HSE06+D3(BJ) predicts that hexagonal Sb2Te [P-3m1, #164] (+3% biaxial strain in the (0001) plane, other dimensions held) has an energy relative to the unstrained cell of 20.00 meV/atom and a mean in-plane stress, positive in tension of 3.428 GPa.

GGA-PBEsol gives Sc2GeSnO6 [R3, #146] (remark: without LO-TO splitting) a top optical phonon of 625 cm⁻¹.

r2SCANh predicts that KOsF6 [R-3, #148] has a largest spin moment on one atom of 1.707 μB.

r²SCAN gives Ta2O5 [Cmmm] (+0.8% biaxial strain in the (010) plane) (remark: without LO-TO splitting) a top optical phonon of 857 cm⁻¹.